Simulation summary

| Compound | Space group | Case | Functional | Average DOS within approximately ±0.2 eV of the Fermi level [states/eV per atom] | Mean Fermi velocity ⟨v$_{F}$⟩ [10⁵ m/s] | Degree of spin polarisation around E$_{F}$ [%] | Largest on-site spin moment [Bohr magnetons] | Magnetocrystalline anisotropy per atom (positive favours an easy axis over an easy plane) [meV per atom] | E$_{MCA}$/V (easy axis positive) [MJ/m³] | experimental value |
|---|---|---|---|---|---|---|---|---|---|---|
| CoNi | Pmma, #51 | 10 GPa | DFT-PBEsol | 1.019 | 2.667 | -71.70 | 1.655 | 0.006 | 0.097 | Co0.5Ni0.5 (alloy, Fm-3m) at ambient pressure: magnetic anisotropy constant -0.0108 MJ/m³ (293 K, K1; composition in %); CoNi (Fm-3m) at ambient pressure: ordered moment 1.8 μB (for Co, neutron diffraction) |